Calculated properties

Within rev-vdW-DF2//r2SCAN+rVV10, HCl on hydroxyl-covered α-Al2O3 (1-102) with μ1-OH and bridging OH densities of 4.1 and 4.1 nm⁻², respectively (coverage 0.82 per nm², reacted: split into Cl (on Al) and H (on O), 1 Cl-H bond opened) (remark: not checked against measurements) is found to have a reactive adsorption energy from the gas (negative if exothermic) of -1.86 eV.